Crystal  Symmetry  Method  ρ [g/cc]  Mean nearest-neighbor separation [Å]  Lattice constant a [Å]  Cell length c [Å]  Average distance from the Pb site to its 4 nearest neighbors [Å]
PbSiC2  P3m1  PBE  7.457  2.025  3.422  17.08  2.215